Computed values

## Sr₂AuTe (#63)
r2SCAN+rVV10 results
N(EF) with SOC: 0.51 per eV per atom

## Hg₁₂SnF₇ (#1)
r2SCAN+rVV10 results
N(EF) with SOC: 0.10 per eV per atom

## Hf₂Cd (#139)
r²SCAN results
N(EF) with SOC: 0.55 per eV per atom

## ScVAu₄ (#123)
r²SCAN results
N(EF) with SOC: 0.23 per eV per atom

## Pa₂MoSi₂ (#127)
r²SCAN results
N(EF) with SOC: 0.93 per eV per atom

## La₂AuGa (#123)
r²SCAN results
N(EF) with SOC: 0.74 per eV per atom

## Sr₂Pt₄AuIn₃ (#115)
r²SCAN results
N(EF) with SOC: 0.42 per eV per atom

## SrPt₂GeSi (#129)
r²SCAN results
N(EF) with SOC: 0.44 per eV per atom

## VWP2 (Pmc21)
r²SCAN results
N(EF) with SOC: 0.50 per eV per atom
SOC-corrected cohesive energy: 5.39 eV atom⁻¹

## ZrPd₇Au₄ (#2)
r²SCAN results
N(EF) with SOC: 0.37 per eV per atom

## Sc₅HfRu₆ (#71)
r²SCAN results
N(EF) with SOC: 0.65 per eV per atom
SOC-corrected cohesive energy: 5.85 eV atom⁻¹

## HfRu3Ga2 (P-3m1)
r²SCAN results
N(EF) with SOC: 0.59 per eV per atom

## In3SnSe6 (P21/m)
r2SCAN+rVV10 results
N(EF) with SOC: 0.12 per eV per atom

## Fe4InSb12 (Im-3)
r²SCAN results
N(EF) with SOC: 0.21 per eV per atom

## Tl₅GeTe₄Br₂ (#38)
r2SCAN+rVV10 results
N(EF) with SOC: 0.16 per eV per atom

## Hf4TiZn (P4/mmm)
r²SCAN results
N(EF) with SOC: 0.87 per eV per atom
SOC-corrected cohesive energy: 5.09 eV atom⁻¹

## Ba₂AuSi₃ (#69)
r²SCAN results
N(EF) with SOC: 0.17 per eV per atom

## EuHfSb2 (R-3m)
r2SCAN+rVV10 results
N(EF) with SOC: 0.57 per eV per atom

## PtCu4Ag (P-1)
r²SCAN results
N(EF) with SOC: 0.35 per eV per atom

## Sr₂Pd₃Bi₅ (#36)
r2SCAN+rVV10 results
N(EF) with SOC: 0.39 per eV per atom

## Pu₃HfO₇ (#63)
r²SCAN results
N(EF) with SOC: 0.68 per eV per atom

## Ca₃Pd₄Sb₄ (#71)
r²SCAN results
N(EF) with SOC: 0.37 per eV per atom

## K₂TlCdBr₆ (#14)
r2SCAN+rVV10 results
N(EF) with SOC: 0.38 per eV per atom

## Sc₆Sb₂AsSe₃ (#12)
r²SCAN results
N(EF) with SOC: 0.42 per eV per atom